compound, symmetry, system, functional, remark, result
bare non-crystalline InGaZnO4, -, "O atom (bonded to C; one of 5 alike) of intact adsorbed Mo(CO)6, surface coverage 0.86 nm⁻²", HSE06 ΔSCF on r2SCAN+rVV10 geometries, "its lab check passed, but had no case like this; one small patch, and a learned potential made the glass", BE(O 1s) relative to E_vac of the surface prior to adsorption (single-line experimental calibration) 539.74 eV; EB(O 1s) − EB(substrate O 1s) 3.69 eV
amorphous In-Ga oxide (In:Ga = 3:1), -, "O atom (bonded to 4 In; 3.51 Å from the defect) at an O vacancy holding one H (charge -1; as H on metal; the missing O was bonded to 2 In and 1 Ga; nearest metals In at 2.0 Å, In at 2.0 Å, In at 3.4 Å, In at 3.4 Å and In at 3.5 Å)", r2SCAN, "not checked against measurements; a learned potential made the glass; metals trap two of the electrons, and in HSE06 such forms are almost never as stable as charge +1; without the cell's charged background, about 0.2 eV higher per unit of positive charge; with the core hole its sign may differ", "ΔEB(O 1s, initial state) with respect to the pristine-film O average 0.48 eV; O 1s BE shift (initial state only, same atom, defective minus pristine) 0.06 eV"
"hydroxyl-terminated monoclinic HfO2 (-111) (terminal OH: 2.3 nm⁻², bridging OH: 2.3 nm⁻², H2O: 2.3 nm⁻²)", -, surface Hf atom (bonded to 6 O; 2.1 Å below the surface's top heavy atom; one of 3 alike), PBEsol ΔSCF on r2SCAN+rVV10 geometries, "its lab check passed, but had no case like this; its calibration, in a metal, may not carry over; less sure for a transition metal in a compound", "Hf 4f7/2 core ionization energy (vacuum-level reference, calibrated using one measured peak) 20.78 eV"
CH3CH(C)NC(CH3)O* → CH3C(O)N* + CH3CHC* on Co(0001), -, -, rev-vdW-DF2, -, "carbon-nitrogen distance in the activated complex (bond being broken) 1.98 Å; imaginary frequency of the transition state (magnitude, rigid slab) 376 cm⁻¹; net charge on the adsorbate at the saddle point (Bader partitioning) -1.23 e; zero-point vibrational energy correction to the forward reaction barrier -0.11 eV"
tetragonal perovskite barium metatitanate, -, "point defect Co(Ba), using elemental reference phases for the atomic chemical potentials", rev-vdW-DF2 with HSE06 band edges, the perfect host is probably unstable at 0 K; not checked against measurements, defect formation energy at mid-gap 6.02 eV; most stable charge state with the Fermi level at midgap 1 e
sublimation Ga2(NEt2)2(tBu)2H2(s) → Ga2(NEt2)2(tBu)2H2(g), -, "molecular crystal in the P21/c structure, primitive cell of 2 formula units", r2SCAN-D4//rev-vdW-DF2, the same calculation in rev-vdW-DF2 missed its lab check on differences between like compounds, "electronic sublimation energy (no vibrational corrections) 106.2 kJ mol⁻¹; ΔH_subl at 298 K (est., static energy less 2RT) 101.2 kJ mol⁻¹; D4 contribution to ΔE_sub (static) 75.9 kJ mol⁻¹"
AlHI2(a) → AlHI(a) + I(a) on NiAl(110)-Al/Ni, -, -, optB88-vdW//rev-vdW-DF2, this method puts whole depositions too far uphill, reaction energy for separately adsorbed reactants and products 0.01 eV
α-quartz silicon(IV) oxide, -, "point defect Te(O), spin-polarized, total moment 2 μB at charge state +2 and 1 μB at charge state +1, not the lowest-energy structure but a metastable one at charge state +2", r2SCAN, this method missed its lab check, double donor level (+2/+1) above Ev 0.94 eV; double donor level (+2/+1) below Ec 5.67 eV
aqueous-phase Si–O bond scission by HF + H3O⁺ in the SiO2 model cluster SiF3-OSi(OH)2F, -, "3 extra explicit H2O, [preassociated etchant] = 1 M, associative mechanism", PBE0-D3(BJ)/SMD//B3LYP-D4, this method missed its lab check, ΔG(separated reactants → product complex) at 25 °C 35.2 kJ mol⁻¹
gas-phase dissociative electron attachment e⁻ + IrCp(CO)(py) → Ir(CO)(py)⁻ + Cp, -, py: pyridine, r2SCAN-D4//ωB97X-D3(BJ), not checked against measurements; a ground state's spin is unsure, 0 K thermochemical threshold energy 1.83 eV
theta-aluminum(III) oxide, -, "(V(Al)–H(i)) defect complex, charge-state-specific ground-state geometry", HSE06, not checked against measurements, double acceptor level (−1/−2) above Ev 1.87 eV; ∂(ε(-1/-2) − E_VBM)/∂P 7 meV/GPa; linear pressure coefficient of E_CBM − ε(-1/-2) 39 meV/GPa
wurtzite aluminium nitride, -, "point defect V(N), total magnetic moment 0 μB for q = +3 and 1 μB for q = +2", DD-r2SCAN, -, "generalized coordinate change ΔQ, charge states +3/+2 2.41 amu^½ Å; max. atomic displacement, +3/+2 0.24 Å"
gaseous Si2H4, -, name: disilene, binary-encounter-Bethe (BEB) theory on Hartree-Fock orbitals with an ωB97M-V threshold, not checked against measurements, electron-impact TICS at 50 eV 9.03 Å²; electron-impact TICS at 70 eV 8.80 Å²; electron-impact TICS at 100 eV 7.97 Å²; electron-impact TICS at 200 eV 5.71 Å²; electron-impact TICS at 500 eV 3.10 Å²; electron-impact TICS at 1000 eV 1.82 Å²
gaseous Hf(NCO)3, -, name: tris(isocyanato)hafnium, binary-encounter-Bethe (BEB) theory on Hartree-Fock orbitals with an ωB97M-V threshold, not checked against measurements; Hartree-Fock's electronic state may differ from DFT's, electron-impact TICS at 8 eV 0.0544 Å²; electron-impact TICS at 10 eV 0.351 Å²; electron-impact TICS at 12 eV 0.612 Å²; electron-impact TICS at 15 eV 1.79 Å²; electron-impact TICS at 20 eV 4.19 Å²; electron-impact TICS at 30 eV 8.98 Å²
gas-phase dissociative electron attachment e⁻ + GaCl2(dmp) → GaCl2 + dmp⁻, -, dmp: 3-dimethylaminopropyl, ωB97M-V//ωB97X-D3(BJ), not checked against measurements, 0 K thermochemical threshold energy 4.14 eV
"Si0.5Ge0.5(100)-(2×1), with one H on each dimer atom", -, "loss peak (mostly the Si-H stretch of SiH bonded to three Ge) in the infrared difference spectrum (after less before, reacting groups only, field normal to the surface, 20 cm-1 line width) of the step Si-H* + HfCl4 → Si-HfCl3* + HCl, 1.2 nm² cell", r2SCAN+rVV10, one random arrangement of the alloy; the product may have lower forms, harmonic frequency ω 2160 cm⁻¹
hydroxylated m-ZrO2(-111) [4.5 bridging OH nm⁻²], -, "etch step *Zr + *OH + HCl(g) + H2O(g) → *Zr-Cl + H2O(g) + H2O(g) (HCl turning OH into H2O, with H2O as the proton's relay), 1.33 nm² slab cell", HSE06-D3(BJ)//r2SCAN+rVV10, not checked against measurements, "overall reaction energy, separated reactants to separated products -0.53 eV; reaction energy ΔE = E(separated products) − E(separated reactants), best site found -0.79 eV; ΔE_rxn (separated reactants → adsorbed products, before desorption) -2.76 eV"
D022 titanium trialuminide, -, -, r2SCAN+rVV10, -, relaxed volume difference with respect to the rev-vdW-DF2 value -1.4 %
"aqueous cleavage of the Si-C bond of Si(OH)3-CH2OH (a cluster model of a low-k film, as made or after a plasma) by HF2⁻", -, "extra explicit waters: 3, etchant: 1 M, mechanism: associative", LC-ωPBE-D3(BJ)/SMD//B3LYP-D4, this method missed its lab check, "Gibbs free energy of association of the separated reactants into the reactant complex at 25 °C 23.2 kJ mol⁻¹; G(TS1) − G(separated reactants) for Si–F formation at 25 °C 52.6 kJ mol⁻¹; G(adduct intermediate) − G(separated reactants) at 25 °C 28.6 kJ mol⁻¹; Gibbs energy at 25 °C of the second transition state, where the Si–C bond is cleaved and hydrogen is transferred, referenced to infinitely separated reactants 146.1 kJ mol⁻¹; ΔG(separated reactants → product complex) at 25 °C -101.8 kJ mol⁻¹"
O adatom on freestanding monolayer β-antimonene, -, -, rev-vdW-DF2, -, stable charge state at midgap Fermi level 0.00 e
pristine Mo(110), -, "reaction Ru(EtCp)2 → Ru(EtCp)* + EtCp* (Ru(EtCp)2 = bis(ethylcyclopentadienyl)ruthenium), in-plane cell area 1.12 nm²", rev-vdW-DF2//r2SCAN+rVV10, not checked against measurements, "reaction energy with the products still adsorbed and the surface annealed, referenced to the separated reactants -3.89 eV"
Si-doped polar orthorhombic (Pca2_1) ZrO2 with Si on 6.25% of the cation sites and uncompensated vacancies on 3.12% of the O sites, -, "unstressed, disorder represented by a single Zr30Si2O62 quasirandom cell", r2SCAN+rVV10, -, average Born effective charge of Si 3.59 e; average Born effective charge of Zr 5.26 e; average Born effective charge of O -2.66 e
amorphous Si3N4 with 4.3 NH2 and 4.3 NH per nm², -, "reaction [C4H8O]* + Mo(PhEt)2 → [C4H8O]Mo(PhEt)* + PhEt (Mo(PhEt)2 = bis(ethylbenzene)molybdenum) at a full inhibitor layer of butanal (bound by butanal → C4H8O*; 0.9 per nm²), 1.16 nm² cell, gas at 10 Pa", transition-state theory on r2SCAN+rVV10, "not checked against measurements; crowded by its periodic images; from a constrained structure, not a true saddle; its edge-sharing tetrahedra may be unusually reactive; one patch of a glass that a learned potential made; the slab has a lower form; with estimated vibrations", log10 of the prefactor of the reaction from the adsorbed state in s⁻¹ at 250 °C 11.6; log10 of the rate constant from the adsorbed state in s⁻¹ at 250 °C -9.7
missing Si atom near the interface of SiO2 with Si(001) (model 3), -, "Δz = 4.8 Å into Si from interface 2, site with coordination 4 (all Si)", r2SCAN, one site in one model; a nearby site is lower; a lower state of another sort isn't counted; the defect moves or rebonds away from this site; not converged with the cell's size; the same calculation in HSE06 missed its lab check, "disproportionation energy U_eff for 2 D^q → D^(q+1) + D^(q−1), q = 0 0.24 eV"
an isolated pair of neutral Be and In atoms, -, "lowest electronic state found, relative to the separate atoms", scalar-relativistic CCSD(T), not checked against measurements, E_int at R = 0.4 Å 794.1 eV; E_int at R = 0.45 Å 583.7 eV; E_int at R = 0.5 Å 442.2 eV; E_int at R = 0.6 Å 267.5 eV; E_int at R = 0.7 Å 161.6 eV; E_int at R = 0.8 Å 98.94 eV
N(CH3)2 on IrAl(110) with mixed Al/Ir termination, -, slab cell with a surface area of 1.02 nm², optB88-vdW//rev-vdW-DF2, "not checked against measurements; the surface itself rearranges; a forced packing, past saturation", "average formation energy ΔE_form per adsorbed species at 6.8 adsorbates/nm², with gaseous CH4, NH3 and H2 as references 2.35 eV; average formation energy ΔE_form per adsorbed species at 7.8 adsorbates/nm², with gaseous CH4, NH3 and H2 as references 2.98 eV"
platinum (Pt), "Fm-3m, No. 225", "isolated 1.11 nm thick (110) slab, decomposed using atomic-sphere projections, conduction along [1-10] at 300 K, film of 8 atomic planes", PBEsol, -, "proportion of the total ballistic conductance G_bal in atomic plane 1, counting from the top 14.4 %; proportion of the total ballistic conductance G_bal in atomic plane 2, counting from the top 12.7 %; proportion of the total ballistic conductance G_bal in atomic plane 3, counting from the top 11.8 %; proportion of the total ballistic conductance G_bal in atomic plane 4, counting from the top 11.1 %"
the gas-phase reaction Ba(NEtMe)2 → Ba(NHMe)(NEtMe) + C2H4, -, -, CCSD(T)//PBE0-D3(BJ), not checked against measurements, "heat of reaction at 298 K (ΔH, negative if exothermic) 81.7 kJ mol⁻¹"
free pair of neutral argon and cobalt atoms, -, "lowest electronic state found, positive when Co carries the partial positive charge", scalar-relativistic r2SCAN, -, μ at 1.8 Å separation -1.55 D; μ at 2 Å separation -2.95 D; μ at 2.2 Å separation -2.61 D; μ at 2.4 Å separation -2.19 D; μ at 2.6 Å separation -1.75 D; μ at 2.8 Å separation -1.34 D
bare wurtzite ZnO(10-10), -, "C atom (in C2H6N; bonded to 3 H and N; C-N 1.42 Å) of the adsorbed product of the step Hf(NMe2)4 → Hf(NMe2)3* + NMe2*, coverage 0.75 per nm²", r2SCAN on r2SCAN+rVV10 geometries, the product may have lower forms, "Bader atomic charge q(C) in the electronic ground state 0.41 e; Bader atomic charge q(C) in the core-hole final state, hole charge counted -0.72 e; number of electrons gained by the adsorbate on core-hole formation from Bader analysis, which overestimates the charge transfer 0.20"
gas-phase dissociative ionization e⁻ + MoCp2Cl → MoCpCl⁺ + Cp + 2 e⁻, -, -, r2SCAN-D4//ωB97X-D3(BJ), not checked against measurements, 0 K thermochemical threshold energy 9.90 eV
α-gallium mononitride, -, "(H(i)–N(i)) defect complex, charge +1, spin 1/2, about C1 symmetry, nucleus: N with 1 N at 1.34 Å and 2 Ga at 1.91 to 1.92 Å, part of the defect and with the most spin", HSE06, -, nitrogen-14 hyperfine interaction tensor eigenvalue closest to zero -4.44 MHz; intermediate-magnitude principal value of the ¹⁴N hyperfine tensor -6.08 MHz; largest-magnitude principal value of the ¹⁴N hyperfine tensor 98.5 MHz; core contribution to A_iso(¹⁴N) -34.5 MHz